Calculated properties

Q: What does r2SCAN on r2SCAN+rVV10 geometries give for a C atom (in C8H21N2Si; bonded to N and 3 C; one of 2 alike) of reacted SiH2(NHtBu)2 (split into C8H21N2Si (on Cu and O) and OH (with O from the slab, with no bond to the surface)) on clean Cu$_{2}$O(111) surface (areal coverage of 0.81 per square nanometer) (remark: another termination may be more stable; the surface is metastable, as it has a lower form; includes a rearrangement of the slab; other products may be lower)?
A: The Bader charge of C (ground state) is 0.47 e, the Bader charge of C (with the core hole, counting its charge) is -0.67 e, the adsorbate's gain of Bader electrons with the core hole (which overstates the charge transfer) is 0.19 and the range of the initial-state C 1s shifts over the like atoms (highest less lowest) is 0.06 eV.